Calculated properties

compound & system & method & remark & result \\
\hline
hydrogen-terminated silicon (111) surface (one H per topmost atom) after uptake of 0.9 HF per square nanometer & recoil ejection of F from the surface, outward normal impulse on an outermost fluorine atom bound to 1 surface silicon atom, 1.15 nm² simulation cell at 0 K & r2SCAN meta-GGA & this method missed its lab check on differences between elements' cohesive energies & single-point removal energy of neutral F with no geometry optimization 5.83 eV \\
amorphous SiO2 with 4.1 Si-CH3 per nm² & recoil ejection of Si(CH3)2 from the surface, whole Si(CH$_3$)$_2$ group kicked along the outward surface normal, 2 Si–O bonds to the surface, group's Si atom 2.64 Å below the topmost atom, 1.45 nm² cell, 0 K & RPBE on r2SCAN geometries & not checked against measurements; a learned potential made the glass & energy cost of removing a neutral Si(CH$_3$)$_2$ group with both fragment and surface held rigid 9.42 eV \\
monoclinic-phase HfO$_2$($\bar{1}$11) without adsorbates & recoil ejection of O from the surface, oxygen at the very top of the slab, attached through 2 O–Hf bonds, recoiling perpendicularly outward, 0 K, 1.31 nm² cell & HSE06 on r2SCAN geometries & not checked against measurements & single-point removal energy of neutral O with no geometry optimization 9.53 eV \\
bare TiN(100) surface & recoil ejection of N from the surface, kick 50° from the outward normal at a random open azimuth to the N atom, which has 5 N-Ti bonds to the surface and is outermost, 0.71 nm² cell at 0 K & r2SCAN+rVV10 on r2SCAN geometries & not checked against measurements & single-point removal energy of neutral N with no geometry optimization 8.49 eV \\
β-Si3N4(0001) with 6.0 Si-H and 6.0 NH per nm² & recoil ejection of H from the surface, kick along the outward normal to the H atom, which has 1 H-Si bond to the surface and is outermost, 1.50 nm² cell at 0 K & RPBE on r2SCAN geometries & not checked against measurements & single-point removal energy of neutral H with no geometry optimization 3.89 eV \\
H/Cu(111) at a coverage of 6.1 atoms/nm² & recoil ejection of H from the surface, hydrogen at the very top of the slab, attached through 3 H–Cu bonds, recoiling perpendicularly outward, 0 K, 0.66 nm² cell & r2SCAN meta-GGA & this method missed its lab check on differences between elements' cohesive energies & single-point removal energy of neutral H with no geometry optimization 2.73 eV \\
amorphous Si2N2O with 1.7 NH2, 3.4 OH and 3.4 NH per nm² & recoil ejection of OH from the surface, whole OH group kicked along the outward surface normal, 1 O–Si bond to the surface, group's O atom 1.02 Å below the topmost atom, 1.18 nm² cell, 0 K & HSE06 on r2SCAN geometries & not checked against measurements; a learned potential made the glass & energy cost of removing a neutral OH group with both fragment and surface held rigid 5.93 eV \\
pristine (100)-oriented Si$_{0.5}$Ge$_{0.5}$ surface with p(2×2)-ordered asymmetric dimers & recoil ejection of Ge from the surface, kick 50° from the outward normal at a random open azimuth to the Ge atom, which has 2 Ge-Ge and 1 Ge-Si bonds to the surface and is outermost, 1.22 nm² cell at 0 K & RPBE on r2SCAN geometries & not checked against measurements & single-point removal energy of neutral Ge with no geometry optimization 4.74 eV \\